Calculated properties

| compound | space group | system | method | remark | result |
|---|---|---|---|---|---|
| orthorhombic TiSi2 | Cmcm, orthorhombic | La incorporated on the Si sublattice (La_Si), the lowest of the inequivalent sites, rich limits set by the pure elements or spontaneous vacancies, ignoring other compounds | optB86b-vdW on r2SCAN geometries | not checked against measurements | La impurity formation energy in the Ti-rich limit, referenced to bulk La 2.74 eV; La impurity formation energy in the Si-rich limit, referenced to bulk La 3.59 eV |
| non-crystalline In-Zn oxide of metal composition In:Zn = 1:2 | - | O atom (of a hydroxyl; neighbours Zn at 2.05 Å (which has 5 O), In at 2.17 Å (6 O), Zn at 2.38 Å (5 O); H at 0.966 Å; 0.97 Å from the defect) at interstitial H (charge -1; as a hydroxyl; nearest metals Zn at 2.5 Å, In at 2.8 Å, Zn at 2.9 Å, Zn at 3.1 Å and In at 3.1 Å) | r2SCAN ΔSCF | a learned potential made the glass; it may ionize in a larger cell; metals trap two of the electrons, and in HSE06 such forms are almost never as stable as charge +1; without the cell's charged background, about 0.2 eV higher per unit of positive charge | O 1s BE shift vs. mean O BE of the defect-free film 1.24 eV |
| rhombohedral YOF | R-3m | Fe on Y's site | r2SCAN with HSE06 band edges | less sure for a partly filled d or f shell; the carriers may be the host's own; a charge may not be stable; the host's gap may be too narrow; this method missed its lab check | trap level Et − Ev (3+/2+) 0.43 eV; trap depth Ec − Et (3+/2+) 6.21 eV; trap level Et − Ev (2+/1+) 1.00 eV; trap depth Ec − Et (2+/1+) 5.64 eV |
| EtSH adsorbed on AlN(0001), with OH on three in four of the top Al atoms and H2O on the rest | - | coverage 1.00 per nm², intact | ωB97M-V//r2SCAN+rVV10 | not checked against measurements; the slab has an unscreened polarization field; the surface is metastable, as it has a lower form | ΔE_ads (negative means binding) -0.43 eV |
| amorphous Ga2O3 | - | O atom (bonded to 3 Ga; 3.26 Å from the defect) at an O vacancy with one H 2.6 Å away (charge -1; as H on metal; the missing O was bonded to 4 Ga; the metals nearest to the vacant site are Ga at 1.5 Å, Ga at 1.8 Å, Ga at 2.3 Å, Ga at 2.3 Å and Ga at 3.3 Å) | LAK on r2SCAN geometries | such values missed their lab check; a learned potential made the glass; metals trap two of the electrons | ¹⁷O quadrupole coupling constant (C_Q) 5.25 MHz |
| Mg at the coincidence interface of Rh(111) with two sheets of graphene | - | one solute atom per 0.81 nm², matched at 13:16 surface cells, rotated by 13.9°, graphene strained by -1.6% and -1.6% | r2SCAN+rVV10 | the same calculation in r2SCAN missed its lab check; an idealized interface, with no sites tried inside the graphene; the host has moments that may be an artifact | strengthening/embrittling energy per solute atom in the Rice-Wang model (solute on the cleaved graphene face, embrittling when negative) 3.01 eV; change in the ideal work of separation per unit area, solute on the graphene side of the fracture 0.60 J/m² |
| bare low-quartz SiO2(0001), reconstructed with surface siloxane bridges, plus 3.5 added HCl per nm² | - | recoil ejection of H from the surface, kick along the outward normal to the H atom, which has 1 H-O bond to the surface and is outermost, 1.44 nm² cell at 0 K, one trajectory after a recoil of 5.906 eV | r2SCAN molecular dynamics | - | F_restoring on H at t = 1.73 fs 6.06 eV/Å; F_restoring on H at t = 4.29 fs 2.91 eV/Å; F_restoring on H at t = 9.49 fs 0.42 eV/Å; F_restoring on H at t = 16.7 fs 0.00 eV/Å; F_restoring on H at t = 23.25 fs 0.01 eV/Å |
| Si-I | - | Sb–vacancy pair (E center) (Sb_Si–V_Si), in its lowest form at each charge | HSE | the spin is unsure | shift of the defect formation energy on -1.5% hydrostatic volume change, q = +1, Fermi level pinned at the valence band maximum -72 meV; shift of the defect formation energy on +1.5% hydrostatic volume change, q = +1, Fermi level pinned at the valence band maximum 42 meV; change in defect formation energy at +2% biaxial strain in the (001) plane, most favorable orientation, charge state +1, Fermi level at the VBM 54 meV; formation enthalpy change of the defect in charge state +1 with uniaxial loading along [110] to -1% strain, preferred orientation, Fermi energy at the valence-band edge -88 meV; formation enthalpy change of the defect in charge state +1 with uniaxial loading along [110] to +1% strain, preferred orientation, Fermi energy at the valence-band edge -5 meV |
| rocksalt MgO | - | vanadium incorporated on the Mg sublattice, charge +1, 2 unpaired electrons, no free-carrier scattering | r2SCAN + T-matrix and Boltzmann transport | this method missed its lab check on dopants that give free carriers; the defect's scattering is probably a little low; leaves out scattering by the defect's spin or reorientation | lattice contribution to the thermal conductivity at 300 K with 1 × 10¹⁷ defects per cm³ 53.8 W m-1 K-1; lattice thermal conductivity at 300 K for a defect concentration of 1 × 10¹⁸ cm⁻³ 53.7 W m-1 K-1; κ_lat(300 K) at a defect concentration of 1×10¹⁹ cm⁻³ 53.1 W m-1 K-1; lattice thermal conductivity at 300 K for a defect concentration of 1 × 10²⁰ cm⁻³ 48.1 W m-1 K-1; lattice thermal conductivity at 300 K for a defect concentration of 1 × 10²¹ cm⁻³ 30.9 W m-1 K-1 |
| alpha-Al2O3 | R-3c, rhombohedral | complex formed by Mg incorporated on the Al sublattice and Si incorporated on the Al sublattice (Mg_Al–Si_Al), in its lowest form at each charge | HSE | the pair may not be bound; not checked against measurements | Ω_rel for q = -2 with EF at the valence-band maximum 14.1 Å3; relaxation volume at charge -2, Fermi level at the bottom of the conduction band -2.4 Å3; sensitivity of the defect formation energy to biaxial tensile strain in the (001) plane, charge state -2, electron chemical potential at the VBM -579 meV/%; dE_f/dε for uniaxial stress ∥ [100] (ε > 0 in tension, q = -2, EF = E_VBM, min. over orientations) -220 meV/%; strain coefficient of the formation energy (tension positive) for uniaxial loading along [100] with free lateral relaxation, most positive over orientations, charge -2, Fermi level at EV -193 meV/% |
| bilayer of GaSe-type GaInS2 (S-Ga-In-S from the bottom) on SnS2 midway between AbC AbbA and AbC BccB stacking | - | sites lettered from the bottom, anions in capitals, strained to a common lattice | HSE06-D3(BJ) on r2SCAN+rVV10 geometries | not checked against measurements; sensitive to the layer spacing, which this method didn't relax | energy relative to AbC AbbA stacking 23.81 meV per unit cell |
| Sr:HfO2 in the antipolar Pbca phase, 6.25 cation% Sr, with compensating V_O on 3.12% of O sites | - | clamped to the polar phase's (001) plane at 0% biaxial strain, in its own lowest orientation, one quasi-random Hf30Sr2O62 cell | HSE06 on r2SCAN+rVV10 geometries | not checked against measurements | total energy difference with respect to the Pca2_1 ferroelectric film -28.0 meV per formula unit |
| O on Te's site beside O on Te's site across the layer in free-standing monolayer 2H-MoTe2 | - | - | r2SCAN+rVV10+SOC | such values missed their lab check | trap level Et − Ev (0/1-) 1.13 eV; trap depth Ec − Et (0/1-) -0.09 eV; CTL (0/-1) w.r.t. vacuum -3.81 eV |
| NiAl | Pm-3m | I trapped at a vacancy of Ni | RPBE on rescaled r2SCAN geometries | not checked against measurements; the lowest interstitial has a host atom off its site, which may take a high barrier to reach; the small cell strains the interstitial, raising its energy | log₁₀ cv for 50% I trapping at 100 °C (cv in vacancies per host atom) -49.9; log₁₀ cv for 50% I trapping at 400 °C (cv in vacancies per host atom) -26.9; log₁₀ cv for 50% I trapping at 800 °C (cv in vacancies per host atom) -16.2 |
| the aqueous cleavage of the Si-C bond of Si(OH)2-CH2 in the ring Si(OH)2CH2(SiH2CH2) (a cluster model of SiC or SiCO) by HF | - | 3 further explicit waters, etchant at 1 mol/L, an alternative to the lowest path found, dissociative path | r2SCAN-D4/SMD//B3LYP-D4 | this method missed its lab check; rough, as a constrained structure stands in for a saddle | activation free energy at 25 °C (largest rise from the reactants or any earlier minimum) 97.0 kJ/mol |
| zircon-type ZrSiO4 | - | complex formed by F incorporated on the O sublattice and a H interstitial (F_O–H_i), charge 0, atom: Si with 1 H at 1.45 Å, 3 O at 1.64 to 1.65 Å and 1 F at 2.12 Å, 1.5 Å from the defect | HSE06 ΔSCF on r2SCAN geometries | such values missed their lab check; the frozen core may make Si's shifts 10 to 20% too large | Si 2p binding energy shift with respect to the pristine bulk -0.46 eV |
| amorphous In-Zn oxide (In:Zn = 2:1) | - | O atom (neighbours Zn at 1.98 Å (which has 4 O), In at 2.17 Å (5 O), In at 2.21 Å (6 O), In at 2.32 Å (6 O); 2.87 Å from the defect) at interstitial H (charge -1; as H on metal; nearest metals In at 1.8 Å, Zn at 2.2 Å, Zn at 2.5 Å, In at 2.7 Å and In at 3.0 Å) | r2SCAN ΔSCF | not checked against measurements; a learned potential made the glass; usually not the lowest form at this charge; includes a lasting rearrangement of the glass; without the cell's charged background, about 0.2 eV higher per unit of positive charge | O 1s BE shift vs. mean O BE of the defect-free film -0.02 eV |
| Ta | Im-3m | N trapped at a vacancy, N next to 6 Ta | RPBE on rescaled r2SCAN geometries | not checked against measurements | interstitial N–vacancy binding energy without zero-point correction (positive = attractive) 0.30 eV; trapping energy of interstitial nitrogen at the vacancy (positive if trapping is favourable, including r2SCAN zero-point energy) 0.30 eV |
| MoSi2 | I4/mmm | Sc on Mo's site, rich limits set by the pure elements or spontaneous vacancies, ignoring other compounds | RPBE on r2SCAN geometries | not checked against measurements; may not be converged with the cell's size | Sc impurity formation energy in the Mo-rich limit, referenced to bulk Sc 1.66 eV; Sc impurity formation energy in the Si-rich limit, referenced to bulk Sc 0.28 eV |
| [Y(C3H2O4)(OH)(H2O)4] in aqueous solution | - | pentagonal bipyramidal, singlet, ligand bound by 2 carboxyl O; ligand, in any protonation state: malonate | ωB97M-V/SMD//B3LYP-D4 with 12 explicit outer waters | - | net IAO charge on the outer-sphere waters 0.13 e |
| bare (110) surface of RuO2 | - | ordered monolayer of the alcohol C8H18O (R-OH → RO* + H*, R = octyl, H* on a surface anion), 3.4 molecules per nm², 2 per cell | rev-vdW-DF2 | this kind of calculation missed its lab check; r2SCAN+rVV10's magnetism here may be an artefact; such tilts were far too large; without spin, though the layer may be magnetic | avg. tail tilt vs. surface normal 51.5 deg |
| SiHCl2 adsorbed on Si-terminated Mo3Si(110) precovered with 14.8 F per nm² | - | 1.35 nm² cell | rev-vdW-DF2 | this method missed its lab check on clean surfaces; the surface itself rearranges; the layer rearranges into a higher form than its reference, and a lower one may exist; the layer has a lower arrangement that the search missed; may include a further rebuilding of the surface | E_form (ref. HCl(g), SiH4(g), H2(g)) -1.78 eV; E_ads − E_ads(clean surface), positive if weaker 1.07 eV |
| hydroxylated (-111) surface of monoclinic ZrO2 with 4.5 bridging OH groups per nm² | - | C atom (bonded to 3 H and N; one of 8 alike) of intact adsorbed Sn(NMe2)4, coverage 0.75 per nm² | r2SCAN on r2SCAN+rVV10 geometries | a bond of the surface opens | net Bader charge of the carbon atom in the ground state 0.30 e; atoms-in-molecules (AIM) charge on C with the core vacancy present and its charge counted -0.81 e; Bader electron gain ΔN of the adsorbate in response to core ionization (overestimates the transferred charge) 0.13; range (max − min) of C 1s shifts over like atoms in the initial-state approximation 0.59 eV |
| interstitial Si near the interface of HfO2/SiO2 on Si(001) | - | 1.3 Å into the amorphous HfO2 from interface 2, the first interface of SiO2 with HfO2, bonded to 1 Hf + 3 O at charge +2, bonded to 3 O + 1 Si at charge 0 | HSE | one site in one model; one charge is only metastable; includes a wider rearrangement of the stack; its depth differs with its charge; this method missed its lab check; includes rebonding | configuration-coordinate difference ΔQ between the +1 and 0 charge states 23.1 amu^½ Å |
| Y/Ta co-substituted Pca2₁ Hf0.5Zr0.5O2 (Y on 6.25% of cation sites, Ta on 6.25% of cation sites) | - | (001) film at 0% biaxial strain, one quasi-random Hf14Zr14Y2Ta2O64 cell, uniform polarization reversal with the polar and spacer layers swapping roles | r2SCAN+rVV10 | - | cell volume per cation at the saddle point 33.72 Å3; calculated energy band gap (at the transition state) 4.39 eV |
| hexagonal VN | P-6m2, hexagonal | Ir diffusing by the vacancy mechanism, on V's site, paired with a vacancy of V | optB86b-vdW on r2SCAN geometries | not checked against measurements | solute–vacancy binding enthalpy at 0 K (positive when the pair is bound) 0.78 eV |
| wurtzite GaN | P63mc | B on Ga's site next to Mn on Ga's site, charge +2, spin 1, about Cs symmetry, nucleus: Mn with 4 N at 1.69 to 1.85 Å, part of the defect and with the most spin | PBEsol on HSE06 geometries | - | site spin magnetisation (Voronoi-cell integration) 1.739 electrons |
| cubic AuAl2 | Fm-3m, cubic | W diffusing by the vacancy mechanism, on Al's site, paired with a vacancy of Al | r²SCAN | - | Bader charge of W in the lowest-energy configuration -0.83 e; m_W, lowest-energy state 0 μ_B; defect-induced volume change upon relaxation, lowest-energy state -2.5 Å3; closest W-Al contact in the lowest-energy structure 2.66 Å; closest W-Au contact in the lowest-energy structure 2.99 Å |
| ordered Hf0.5Zr0.5O2 | Pc, monoclinic | Mn incorporated on the Hf sublattice (Mn_Hf), polar orthorhombic phase, Hf and Zr in alternate (001) planes, charge +1, spin 2, about C1 symmetry, nucleus: Mn with 6 O at 1.87 to 1.99 Å, part of the defect and with the most spin | DD-PBE0 on HSE06 geometries | transition-metal guests' couplings missed their lab check; a state with opposed spins is lower; the ground state is unsure; the orbital term is left out, and may be large | A_iso(⁵⁵Mn) -99.4 MHz; axial hyperfine constant b(⁵⁵Mn) (A∥ = A_iso + 2b) -6.05 MHz |
| CH4 adsorbed on Al/Ru-terminated RuAl(110) | - | - | RPBE//rev-vdW-DF2 | the same calculation in rev-vdW-DF2 missed its lab check | binding energy to the surface (negative if bound) 0.13 eV |
| InP | F-43m, cubic | ordered alloy with Mg on 1 of 8 In sites, neutral In7MgP8 cell of symmetry F-43m, in tension along [111], other stresses relaxed | HSE06 on r2SCAN geometries | on a coarse k-mesh that may miss the band edges | Eg at the highest stress reached in r2SCAN (highest filled to lowest empty state, 0 if the impurity supplies carriers) 0.00 eV |
| m-HfO2 | - | complex formed by Sn incorporated on the Hf sublattice and a H interstitial (Sn_Hf–H_i), net spin 0 μB at charge -1 and 1 μB at charge -2, in a metastable form at charge -1 | r2SCAN + one-dimensional multiphonon theory with HSE06 coupling | one charge is never the lowest (negative U); the pair isn't bound at some charges; from an extrapolated curve; such values missed their lab check badly, and real capture can be far faster | electron capture cross-section σn at 300 K via direct multiphonon emission, defect charge q = -1 before capture 1.8e-17 cm² |